| Formula | Symmetry | System | Functional | Remark | Result |
|---|---|---|---|---|---|
| polar orthorhombic HfO2 with Ti substituting for 18.8% of the cations | - | zero external stress, one Hf26Ti6O64 SQS supercell, one domain, index 1 for the long axis and 3 for the polar axis, pointing along P relative to fluorite | LDA | not checked against measurements; functionals disagree widely | e33 -1.62 C/m2 |
| diamond cubic Si | Fd-3m | C on Si's site next to a vacancy of Si, in its lowest form at each charge | r2SCAN | the spin is unsure | E(+/0) - E_VBM 0.07 eV; pressure dependence of the (+1/0) level above EV, d(ET − EV)/dP -31 meV/GPa; shift per unit pressure of the (+1/0) trap depth measured from the conduction band edge, EC − ET 13 meV/GPa |
| amorphous In-Ga-Zn-O (In:Ga:Zn = 3:1:2) | - | O atom (bonded to 2 In and 1 Zn; to 2 In, 1 Ga and 1 Zn without the defect; 2.34 Å from the defect) at an O vacancy holding one H (charge -1; as H on metal; the missing O was bonded to 3 In and 1 Zn; nearest metals Zn at 1.7 Å, In at 2.1 Å, In at 2.4 Å, In at 2.5 Å and In at 3.5 Å) | HSE06 on r2SCAN geometries | such values missed their lab check; a learned potential made the glass; it may ionize in a larger cell; metals trap two of the electrons, and in HSE06 such forms are almost never as stable as charge +1 | ¹⁷O QCC (C_Q) -2.56 MHz |
| molybdenum | Im-3m | O(i) center | RPBE + defect scattering theory | - | dρ_0/dc (c → 0) 7.13 μΩ cm per at.% |
| subsurface B interstitial in Al(111) | - | B areal density 2.0 nm⁻², energetically preferred site between 2.15 and 4.3 Å deep | BEEF-vdW on rescaled rev-vdW-DF2 geometries | the same calculation in rev-vdW-DF2 missed its lab check on pure metals; reference state: a whole plane shifted sideways, so it may depend on the slab's size | energy relative to adsorbed B -0.22 eV |
| interstitial O near the interface of SiO2 on Si3N4 | - | 0.5 Å into the amorphous Si3N4 from interface 1, bonded to 2 Si at charge +1, bonded to 2 Si at charge -2 | r2SCAN | one site in one model; one charge is only metastable; the glass itself may hold the carrier; the same calculation in HSE06 missed its lab check | trap energy ET − EV for the +1/0 transition, with respect to the a-Si3N4 valence band -0.26 eV |
| w-GaN:Sc with Sc at 16.7% of cation sites | - | (0001) film, εxx = εyy = +3%, single SQS cell (Ga40Sc8N48) | r2SCAN+rVV10 | not checked against measurements | longitudinal bulk acoustic wave velocity along the c axis, open circuit 7.19 km s⁻¹ |
| α-cristobalite SiO2(101) with single silanols (one OH per surface Si) at 4.9 per nm² | - | reaction O-H* + Ru(EtCp)(dmpd) → O-Ru(dmpd)* + EtCpH (first ligand exchange; dmpd = 2,4-dimethylpentadienyl), cell cross-section 1.63 nm² parallel to the surface | HSE06-D3(BJ)//r2SCAN+rVV10 | not checked against measurements | adsorption energy of the reactant before it reacts (negative values mean binding) -1.17 eV; reaction energy ΔE, separated reactants → separated products 1.62 eV; reaction energy at the most stable site found, from separated reactants to separated products 1.28 eV; reaction energy ΔE, separated reactants → adsorbed products (before desorption) 0.11 eV; desorption energy of the gaseous product 1.51 eV |
| gas-phase reaction InMe2(OMe) → InHMe2 + HCHO | - | - | transition-state theory on CCSD(T)//PBE0-D3(BJ) | not checked against measurements; the saddle lies below the separated products | log10 k∞ (s⁻¹) at 200 °C -1.5; log10 k∞ (s⁻¹) at 300 °C 1.1; log10 k∞ (s⁻¹) at 400 °C 2.9 |
| N on O's site in amorphous In-Ga-Zn oxide (In:Ga:Zn = 2:1:3) | - | at an O site originally bonded to Zn at 1.85 Å, Zn at 2.10 Å, In at 2.15 Å, Fermi level at the conduction band minimum, against ½N2 and ½O2 | r2SCAN | a learned potential made the glass; not checked against measurements, and a related check on crystals missed; one site in one model | E_f (q = +1) 4.78 eV; E_f (q = -1) 4.05 eV |
| loss of H⁺ from the neutral complex [Ta(C3H2O4)(OH)3(H2O)] to give [TaO(C3H2O4)(OH)2(H2O)]⁻ in water | - | ligand, in any protonation state: malonate | r2SCAN-D4/SMD//B3LYP-D4 with no outer waters and a literature proton hydration energy | the same calculation in ωB97M-V/SMD missed its lab check; the method's mean absolute error on like measurements is 4.0 log units | pKa (25 °C) 3.0 |
| amorphous oxide of Ga and Zn in the atomic ratio 1:2 | - | 11 O atoms (those within 4 Å of the defect) at an O vacancy (charge 0; the missing O was bonded to 2 Ga and 1 Zn; nearest metals Ga at 1.5 Å, Ga at 1.6 Å, Zn at 2.0 Å, Zn at 2.7 Å and Zn at 3.6 Å) | r2SCAN | not checked against measurements; a learned potential made the glass | site-averaged initial-state O 1s CLBE shift relative to the same sites without the defect 0.03 eV |